| Formula | Space group | System | Method | Result |
|---|---|---|---|---|
| Ti3Fe2Co | P-3m1 | - | r²SCAN | cell volume per atom 13.2 Å³/atom |
| Ta$_{12}$V | R-3m | - | r²SCAN | mean imaginary part of the interband dielectric function from 800 to 2500 nm 47 |
| BeMnPaO$_5$ | C2/c | - | r²SCAN+U | formation energy per atom -3.05 eV per atom |
| Sr$_2$RhPdAl$_4$ | Amm2 | - | r²SCAN | CIELAB lightness 75; redness (a*) 8; CIE b* 13; C* value in CIELAB color space 15 |
| Ca$_2$ScGaS$_5$ | Cmc2$_1$ | - | r²SCAN | elastic constant C$_{11}$ 136 GPa; elastic constant C$_{12}$ 29.6 GPa; elastic constant C$_{13}$ 26.4 GPa; elastic constant C$_{22}$ 85.5 GPa; elastic constant C$_{23}$ 46.5 GPa; elastic constant C$_{33}$ 72.7 GPa |
| Tutton salt Rb$_2$Mn(SeO$_4$)$_2$·6H$_2$O | - | - | r²SCAN+U | formation energy per atom -1.27 eV per atom |
| Y$_2$ZrPt$_9$ | P4/mmm | - | r²SCAN | mean Bader charge on yttrium atoms 1.80 e; mean Bader charge on zirconium atoms 1.96 e; mean Bader charge on platinum atoms -0.62 e |
| Na$_4$ScSbO$_6$ | C2 | - | r²SCAN | 3d-projected electron count per Sc site in the occupied bands 1.2; band center ε_3d − E$_{VBM}$ of occupied Sc states -1.86 eV; 5s-projected electron count per Sb site in the occupied bands 0.7; band center ε_5s − E$_{VBM}$ of occupied Sb states -6.83 eV; 5p-projected electron count per Sb site in the occupied bands 1.1; band center ε_5p − E$_{VBM}$ of occupied Sb states -3.62 eV |
| CoPt$_8$Cu$_2$ | C2/m | - | r²SCAN | Pt–Cu nearest-neighbor distance 2.65 Å; NN Pt–Pt separation 2.67 Å; Co–Pt nearest-neighbor distance 2.70 Å |
| Sr$_2$Al$_7$ | P-3m1 | - | r²SCAN | optical dielectric constant (real part, 633 nm) -10; imaginary part of the dielectric function at 633 nm 32 |
| Y2ScIn3Se6 | C2/m | - | HSE06 | theoretical band gap 0.96 eV |
| Sc2HfNbO | P4/mmm | - | r²SCAN | main component V$_{zz}$ of the EFG tensor at Sc 1.75 ×10²¹ V/m²; EFG asymmetry parameter η at the Sc site 0.57; Sc quadrupolar coupling magnitude 9.31 MHz; highest Sc NQR frequency 1.93 MHz; main component V$_{zz}$ of the EFG tensor at Hf 1.41 ×10²¹ V/m²; EFG asymmetry parameter η at the Hf site 0.00 |
| Mg$_3$NiPd$_2$Ga$_3$ | P-62m | - | r²SCAN | shear modulus G 38.6 GPa; Young's modulus of elasticity 102 GPa; Poisson's ratio (μ) 0.33; mass per unit volume 6.53 g/cc; bulk modulus (K) 94.2 GPa; Ranganathan–Ostoja-Starzewski anisotropy index 1.0 |
| Bi$_3$SeS$_3$ | P2$_1$/m | - | r²SCAN+rVV10 | occupied S 3p band centre relative to E$_F$ -3.60 eV |
| Sr$_5$ZrTi$_4$O$_{15}$ | Cmmm | - | r²SCAN | 4d-projected electron count per Zr site in the occupied bands 1.8; band center ε_4d − E$_{VBM}$ of occupied Zr states -3.54 eV; 3d-projected electron count per Ti site in the occupied bands 2.0; band center ε_3d − E$_{VBM}$ of occupied Ti states -3.31 eV; 2p-projected electron count per O site in the occupied bands 5.1; band center ε_2p − E$_{VBM}$ of occupied O states -2.24 eV |
| Mg$_{14}$NiCoO$_{16}$ | Pmmm | - | r²SCAN+U | 3d-projected electron count per Ni site in the occupied bands 8.2; band center ε_3d − E$_{VBM}$ of occupied Ni states -2.78 eV; 3d-projected electron count per Co site in the occupied bands 7.2; band center ε_3d − E$_{VBM}$ of occupied Co states -2.40 eV; 2p-projected electron count per O site in the occupied bands 5.5; band center ε_2p − E$_{VBM}$ of occupied O states -2.78 eV |
| Au$_4$Ga$_2$Sn$_5$ | C2/m | - | r²SCAN | resistivity–mean free path product along the worst axis 12.4 ×10⁻¹⁶ Ω m² |
| EuGa2O(BO3)2 | C2 | 151Eu Mössbauer spectrum | r²SCAN | δ$_{IS}$ (Eu, rel. to EuF$_3$) -13.8 mm/s; e²qQ for Eu -19.53 mm/s; main component V$_{zz}$ of the EFG tensor at Eu -15.5 ×10²¹ V/m²; EFG asymmetry parameter η at the Eu site 0.13 |
| tetragonal MnCuAs | - | - | r²SCAN | interband contribution to ε$_2$ at 0.5 eV 16; interband contribution to ε$_2$ at 0.75 eV 9.2; interband contribution to ε$_2$ at 1 eV 16; interband contribution to ε$_2$ at 1.25 eV 21; interband contribution to ε$_2$ at 1.5 eV 21; interband contribution to ε$_2$ at 2 eV 26 |
| RhPd2PtGa2 | Pmc21 | - | r²SCAN | Drude plasma energy ħΩ_p 3.47 eV; square root of the mean-square Fermi velocity 4.33 ×10⁵ m/s; electrical resistivity times electron MFP 19.3 ×10⁻¹⁶ Ω m²; ħω_p,min 2.72 eV; maximum plasma frequency 4.46 eV; resistivity–mean free path product along the best axis 12.7 ×10⁻¹⁶ Ω m² |
| C4H10AuO2PSe2 | Iba2 | - | HSE06 | theoretical band gap 2.51 eV |
| Mg$_5$TiPd$_6$ | Cmmm | - | r²SCAN | interband contribution to ε$_2$ at 0.5 eV 89; interband contribution to ε$_2$ at 0.75 eV 48; interband contribution to ε$_2$ at 1 eV 31; interband contribution to ε$_2$ at 1.25 eV 26; interband contribution to ε$_2$ at 1.5 eV 25; interband contribution to ε$_2$ at 2 eV 16 |
| CaNiCu11 | C2/m | - | r²SCAN | shear modulus G 48.4 GPa; Young's modulus of elasticity 129 GPa; Poisson's ratio (μ) 0.33; mass per unit volume 7.93 g/cc; bulk modulus (K) 128 GPa; Ranganathan–Ostoja-Starzewski anisotropy index 0.55 |
| NiIr$_2$ | Cm | - | r²SCAN | Fermi-level density of states g(E$_F$) in the presence of SOC 1.11 per eV per atom; SOC-corrected cohesive energy 5.73 eV per atom |